a free-standing (100) film of 6 cation layers cut from β (C2/m) Ga2O3, indexed on a 12.2 × 3.0 × 5.8 Å cell, 2×1 cell, bare, doped with 1 Sn for Ga and 1 N for O per 35 Å² cell, dopants in the outermost cation layer by r2SCAN+rVV10 (remark: not checked against measurements) → solution energy (taking up rutile SnO2 and NH3 and giving off β-Ga2O3 and H2O) 2.011 eV per Sn, change on doping in the vacuum-level step (face near the dopants minus far face) 0.10 eV